DFT-r2SCAN gives Sr₂CaZn₂ (I4/mmm) a ΔH_f of -0.16 eV/atom. HSE06, as a correction to r2SCAN+rVV10 gives the (001) surface of In2P2Se3S5 (P21) (remark: about 0.4 eV less on a face of like energy) a HSE06 ionisation potential (IP) for the lowest-energy facet of 6.97 eV and a depth of the HSE06 conduction band minimum below the vacuum level of 4.11 eV. PBE0 predicts that CrV5F24 (P-1) (remark: the magnetic order is undecided) has a total magnetic moment per atom of 0.03 μ_B/atom. DFT-r2SCAN predicts that MgHfSe3 (P6322) has a G of 46 GPa and an elastic modulus of 117 GPa. r2SCAN+U predicts that Ti₅W₄O₁₂(PO₄)₇ (P1) has a D_calc of 3.95 g/cm³ and an energy relative to the most stable decomposition products of 37 meV atom⁻¹. r2SCAN+rVV10 predicts that BaCHF2 (P-3) has a D_calc of 4.35 g/cm³, an energy relative to the most stable decomposition products of 38 meV atom⁻¹ and an energy of cohesion of 5.37 eV/atom. DFT-r2SCAN gives Rb₂Zn₂ThSeS₄ (C2/m) a D_calc of 4.39 g/cm³, an energy relative to the most stable decomposition products of 54 meV atom⁻¹ and an energy of cohesion of 3.96 eV/atom. DFT-HSE06 gives ordered NaAgGa₀.₂₅Al₁.₇₅O₄ (P1) a cell volume per atom of 12.7 Å³/atom. DFT-PBEsol gives La₃Lu₃MoSb₂(112̄0) surface (P6̄2m) a γ_surf of 0.97 J m⁻². DFT-HSE06 predicts that Sb₂O₄(SO₄) (P1̄) has a calculated bandgap energy of 3.86 eV. DFT-r2SCAN gives CuP(100) surface (Pbca) a γ_surf of 0.64 J m⁻². DFT-r2SCAN predicts that wurtzite-derived Zn₃MoN₄ has an optical dielectric constant calculated with r2SCAN of 6.89.